Calculated properties

gaseous Ir(OAc), name: (acetato)iridium / ωB97X-D3(BJ) (remark: a ground state's spin is unsure) / minimum Ir–O distance between central atom and ligand 2.053 angstrom / maximum Ir–O distance (central atom to ligand) 2.268 angstrom / angle subtended at Ir by two O atoms 60 °
gaseous IrO2F2, name: difluorodioxoiridium / ωB97X-D3(BJ) / minimum Ir–O distance between central atom and ligand 1.686 angstrom / maximum Ir–O distance (central atom to ligand) 1.696 angstrom / distance from central Ir to ligand F 1.872 angstrom / angle subtended at Ir by two F atoms 80 ° / minimum bond angle θ(F–Ir–O) 113 ° / θ$_{max}$(F–Ir–O) 117 °
gaseous Ir(OH)3⁺, doublet, cation of: trihydroxoiridium / ωB97X-D3(BJ) / minimum Ir–O distance between central atom and ligand 1.792 angstrom / maximum Ir–O distance (central atom to ligand) 1.807 angstrom / smallest ∠(O–Ir–O) 116 ° / largest angle subtended at Ir by two O atoms 122 °
gaseous Ir(O2CH)⁻, doublet, rearranged, anion of: (formato)iridium / ωB97X-D3(BJ) (remark: a ground state's spin is unsure) / shortest d(Ir–O) 1.982 angstrom
gaseous IrO(OH)2, name: dihydroxooxoiridium / ωB97X-D3(BJ) / minimum Ir–O distance between central atom and ligand 1.675 angstrom / maximum Ir–O distance (central atom to ligand) 1.857 angstrom / smallest ∠(O–Ir–O) 119 ° / largest angle subtended at Ir by two O atoms 121 °